Simulation summary

We ran ωB97X-D3(BJ) on the gas-phase protolysis Rh(CH2CHCH2)3 + HBr → Rh(CH2CHCH2)2Br + CH3CHCH2 and found that its r(Rh–Br) for the bond formed in the first product is 2.47 Å, its MBO(Rh–Br) for the new bond in the first product is 0.78, its Hirshfeld stockholder charge on the first product's rhodium atom is 0.36 e, its d(H–C) of the new bond in the second product is 1.10 Å and its Mayer bond order (MBO) of the newly formed H–C bond in the second product is 0.96.